Computed values

* Al2STe2 in Imm2: DFT-PBEsol (remark: doubtful: two programs disagree under PBEsol) mean atomic volume 28.5 A^3/atom
* ordered Hf0.5Zr0.5TaGe in I4mm: PET-MAD-S 1.6 (machine-learned potential) lowest optical phonon frequency at Γ (imaginary shown as negative) 90.64 cm⁻¹
* GaKH2 in Cmcm: SG4 mean atomic volume 17.8 A^3/atom
* B2NP in P-4m2, +3% biaxial strain in the (110) plane: DFT (r2SCAN) theoretical direct gap E_g,dir 1.536 eV
* ZrHf2GeO8 in I-4: hybrid DFT (HSE06) formation energy per atom -3.14 eV/atom
* BSi2P in I-42d, at 6 GPa: DD-r²SCANH theoretical E_gap 0.91 eV
* Mg3Ga in Pm-3m: PET-OMAD-S (machine-learned potential) lowest optical phonon frequency at Γ (imaginary shown as negative) 127.2 cm⁻¹
* Ge2As2O in Cmc21: DFT (LDA) lowest optical phonon frequency at Γ (imaginary shown as negative) 59.07 cm⁻¹
* PbHgCuLiTe4 in I-4: DFT (r2SCAN) formation energy per atom -0.34 eV/atom
* AlGa2As3 in Cmc21: PET-OMAD-S+D3(BJ) (machine-learned potential) Voigt–Reuss–Hill shear modulus 35.62 GPa, Young's modulus E in the Hill approximation 90.88 GPa, maximum zone-centre vibrational frequency of the computational cell 371.9 cm⁻¹, polycrystalline Poisson's ratio ν (Hill average) 0.276, Vickers hardness (empirical model) 5.378 GPa, polycrystalline longitudinal elastic wave velocity v_l 4.844 km/s
* NiNb2O6 in C2/m: DFT (r2SCAN) (remark: doubtful) harmonic mean of the directional hole effective masses 1.384 m_0
* SnAl2ZnN4 in I-4: DFT-PBEsol total (electronic + ionic) dielectric constant 10.3
* Y4PNS2 in P2/m: DFT-PBEsol formation energy per atom -1.93 eV/atom
* Co2YMg2 in I4/mmm: PET-OMat-S (machine-learned potential) bulk modulus K 72 GPa
* SnSrS3 in Pnma, in the unit cell of CaSnS3: DFT (r2SCAN) (remark: without LO-TO splitting) highest phonon wavenumber at q = 0 (without LO–TO splitting) 363 cm⁻¹
* cubic TiS2: DFT-PBEsol Voigt–Reuss–Hill shear modulus 31.50 GPa, Young's modulus E in the Hill approximation 78.79 GPa, elastic stiffness coefficient c11 82.74 GPa, elastic stiffness coefficient c12 37.56 GPa, elastic stiffness coefficient c44 39.36 GPa, polycrystalline Poisson's ratio ν (Hill average) 0.251
* ordered AlP0.25Sb0.75 in R3m: PET-OMAD-S (machine-learned potential) mean atomic volume 26.8 A^3/atom
* TaNb2Mo3 in P4/mmm: DFT (r2SCAN) N(E) within ~0.2 eV of E_F 0.598 states/eV per atom, ħω_p (directional average) 7.809 eV, intraband plasma energy for polarisation parallel to the basal plane 8.030 eV, unscreened plasma frequency along c 7.348 eV, ρ_0λ averaged over transport directions 7.117 10⁻¹⁶ Ω m², basal-plane resistivity scaling figure of merit (ρ_0λ) 6.780 10⁻¹⁶ Ω m²
* ordered Mg0.5Cd0.5Se0.5S0.5 in P1: SCAN+rVV10 mean atomic volume 24.5 A^3/atom
* TiSc2N2 in R-3m, in the unit cell of Sc2ZrN2: hybrid DFT (HSE06) theoretical E_gap 0.00 eV
* AlNa2H5 in P4/mmm: r²SCANh theoretical direct gap E_g,dir 3.356 eV
* HfSnS3Te in P3m1: SCAN+rVV10 N(E) within ~0.2 eV of E_F 0.259 states/eV per atom
* ordered Mg0.25Cd0.5Hg0.25Te in P-42m, under an applied pressure of 4 GPa: hybrid DFT (HSE06) (remark: without LO-TO splitting) highest phonon wavenumber at q = 0 (without LO–TO splitting) 282 cm⁻¹
* FeMn in P4/mmm: DFT (LDA) elastic Debye temperature θ_D 663.2 K